DFT results

| Crystal | Case | Functional | Remark | Ta 4f7/2 binding energy shift relative to the substrate peak [eV] |
|---|---|---|---|---|
| bare θ-TaN(0001), ending in Ta | surface Ta atom (bonded to 3 N, and to Cl and Mo of the adsorbate; 0.1 Å above the adsorbate-free surface's top heavy atom) beside reacted MoCl5 (split into Cl2Mo (on Ta) and 3 × Cl (on Ta)), coverage = 1.12/nm2 | RPBE ΔSCF on r²SCAN+rVV10 geometries | its lab check passed, but had no case like this; the surface is metastable, as it has a lower form; other products may be lower | -0.55 |